First-principles data

## Mo(110)-(2×1) with 0.5 ML of O in threefold hollow sites, surface Mo atom (bonded to O and 10 Mo, and to O of the adsorbate; 1.1 Å below the adsorbate-free surface's top heavy atom; one of 3 alike) beside intact adsorbed RuO4, adsorbed at an areal density of 0.89/nm²
PBEsol ΔSCF on r2SCAN+rVV10 geometries results
remark: its lab check passed, but had no case like this; partly dissociated, with a bond stretched by over 18%; at best metastable, as a reacted form is lower; a bond of the surface opens
EB(Mo 3d5/2) (EF = 0, calibrated to one experimental line): 228.18 eV
Mo 3d5/2 BE shift from the substrate signal: 0.29 eV